Calculated properties

| Formula | Space group | Theory | Result |
|---|---|---|---|
| orthorhombic GdNiGeSi | Cmcm | r2SCAN | Bader partial charge averaged over Gd sites 1.56 e; Bader partial charge averaged over Ni sites -0.88 e; Bader partial charge averaged over Ge sites -0.78 e; Bader partial charge averaged over Si sites 0.10 e |
| orthorhombic YNbPt₂Sn₂ | Pmn2₁ | r2SCAN | B/G ratio 2.13; longitudinal sound velocity 4.57 km/s; shear sound velocity 2.45 km/s; mean sound speed 2.74 km/s; θ_Debye 291 K; minimum lattice thermal conductivity κ_min 0.67 W/(m·K) |
| CsFeH3CP2O10 | P21/c | r2SCAN+U+rVV10 shifted to the HSE06 gap | absorption threshold for vertical transitions at α = 1 μm⁻¹ 4.18 eV; computed absorption edge offset above Eg 0.00 eV; absorption threshold for vertical transitions at α = 10 μm⁻¹ 4.61 eV; absorption coefficient at 589 nm from direct transitions 0.00 per μm; η_max of an ideal 0.5 μm thick solar cell (direct transitions only) 0.0 % |
| Ba2CuMgNi2F14 | P-1 | r2SCAN+U | F 2p orbital occupancy per atom 5.7; centre of gravity of the occupied F 2p states with respect to the Fermi energy -3.08 eV |
| BiSb2 | P-3m1 | r2SCAN+rVV10 | formation energy from the elements 0.00 eV/atom |
| monoclinic Cu₂Zn₆Al | C2/m | r2SCAN | ε′(633 nm) -30; dielectric loss factor ε″ at 633 nm wavelength 20 |
| orthorhombic BaNd₂CoO₅ | Immm | r2SCAN+U | O 2p orbital occupancy per atom 5.0; occupied O 2p band center relative to the valence band maximum -2.56 eV |
| triclinic Er₂Co(SO₄)₂(TeO₃)₂ | P1̄ | r2SCAN+U | volume per atom 13.4 Å3/atom |